Simulation summary

| compound | space group | method | result |
|---|---|---|---|
| Ba₂In₁₅Sn₂ | R3̄m, rhombohedral | r²SCAN | Ba 5d partial density of states at the Fermi level per eV per Ba atom 0.37; In 5s partial density of states at the Fermi level per eV per In atom 0.11; In 5p partial density of states at the Fermi level per eV per In atom 0.30; Sn 5s partial density of states at the Fermi level per eV per Sn atom 0.097; Sn 5p partial density of states at the Fermi level per eV per Sn atom 0.35 |
| GaICl₆ | P2₁, monoclinic | r2SCAN+rVV10 | E above hull 0.0 meV atom⁻¹; E_coh 2.42 eV atom⁻¹; ρ_calc 2.99 g/cm3; E_form (SOC) -0.882 eV atom⁻¹ |
| Ca₂NiPtSn₄ | Amm2, orthorhombic | r²SCAN | unscreened Drude plasma energy 4.52 eV; lowest of the three principal unscreened plasma energies 4.31 eV; energy of the lowest-lying plasmon 13.37 eV; solar absorptance αs (opaque) 44 %; T_vis of a 10 nm film 25 %; spectral width of the hyperbolic regime 0.00 eV |
| Cs₄CaMg₃F₁₂ | R3̄m, rhombohedral | r²SCAN | m*_DOS (electrons) 0.46 mₑ; effective density of states in the conduction band at 300 K 7.8e+18 per cm³; energy of the next conduction band above the lowest one 1.18 eV; hole effective mass mh* 26 mₑ; valence band DOS mass 20 mₑ; NV (300 K) 2.2e+21 per cm³ |
| Cu₄Zn₅ | I4/mmm, tetragonal | r²SCAN | K0 129 GPa |
| ZnP₂S₆ | C2/c, monoclinic | r²SCAN | C46 3.2 GPa |
| Ba₂MgAg₃ | Fmmm, orthorhombic | r²SCAN | Fermi-level density of states 0.69 per eV per atom |
| LaRhCuGa₂ | P4/nmm, tetragonal | r²SCAN | mean atoms-in-molecules (AIM) charge on La 1.56 e; mean atoms-in-molecules (AIM) charge on Rh -0.84 e; mean atoms-in-molecules (AIM) charge on Cu -0.63 e; mean atoms-in-molecules (AIM) charge on Ga -0.05 e |
| LaSc(BO₃)₂ | R3̄, rhombohedral | r²SCAN | m*_DOS (electrons) 19 mₑ; effective density of states in the conduction band at 300 K 2e+21 per cm³; energy of the next conduction band above the lowest one 0.01 eV; hole effective mass mh* 2.8 mₑ; valence band DOS mass 5.8 mₑ; NV (300 K) 3.5e+20 per cm³ |
| Rb2NaPu3O12 | R-3m | r²SCAN | net magnetization 0.037 T |
| hcp elemental erbium | - | r²SCAN | mean atoms-in-molecules (AIM) charge on Er 0.02 e |
| KMnTc₂O₈ | P3̄m1, trigonal | r²SCAN | unscreened Drude plasma energy 1.00 eV; lowest of the three principal unscreened plasma energies 0.37 eV; energy of the lowest-lying plasmon 0.76 eV; width of the transparency window above the plasmon 0.87 eV; solar absorptance αs (opaque) 82 %; T_vis of a 10 nm film 90 % |
| Fe₂V₄O₁₃ (iron tetrapolyvanadate) | P2₁/c, monoclinic | r2SCAN+U | K/μ 1.36; longitudinal sound velocity 5.08 km s⁻¹; S-wave velocity VS 3.10 km s⁻¹; mean sound speed 3.42 km s⁻¹; Debye temperature θD 415 K; minimum lattice thermal conductivity 1.0 W/m-K |
| Y₈NSe₃S₄ | R3̄m, rhombohedral | r²SCAN | V/N 21.5 Å^3/atom |
| Ca₂Ag | Pnma, orthorhombic | r²SCAN | reflectivity (450 nm) 66 %; reflectivity (550 nm) 72 %; reflectivity (633 nm) 76 %; reflectivity (650 nm) 76 % |
| Y₂MnGe₃ | Pmm2, orthorhombic | r²SCAN | (ρλ)_max (worst transport axis) 23.6 ×10⁻¹⁶ Ω m²; spin polarisation of the current 25 % |
| Ca2AgZnF8 | P-1 | HSE | computed Eg^dir 3.37 eV |
| Na₃Sr₃AlP₄ | P6₃mc, hexagonal | HSE | computed band gap 1.79 eV |
| Cs2Bi2ZnSe5 | Pnma | HSE | computed Eg^dir 2.12 eV; computed Eg (with SOC) 1.40 eV; computed spin-orbit-corrected direct band-gap energy 1.47 eV |
| CuZn2Ga8 | C2/m | r²SCAN | L* value 90; redness (a*) 0.00; b* value -1; C* 1 |
| C10H16CuIN4S2 | C2/c | r2SCAN+rVV10 | principal EFG component Vzz at the Cu site 8.00 ×10²¹ V/m²; quadrupole asymmetry parameter for copper 0.36; magnitude of CQ(Cu) 42.6 MHz; highest NQR transition frequency for Cu 21.7 MHz; principal EFG component Vzz at the S site 22.2 ×10²¹ V/m²; quadrupole asymmetry parameter for sulfur 0.53 |
| C₁₂H₇Br₂N | P2₁, monoclinic | HSE | computed Eg^dir 3.67 eV; computed Eg (with SOC) 3.61 eV |
| CaLaCuFeO6 | Pc | r2SCAN+U | magnetization M 0.20 μB/atom |
| La5GeBi4 | I4/m | r2SCAN+rVV10 | shear modulus G 24.3 GPa; tensile modulus 63.4 GPa; negative ratio of transverse to axial strain 0.30; ρ_calc 7.58 g/cm3; bulk modulus (K) 53.8 GPa; elastic anisotropy (universal index) 2.7 |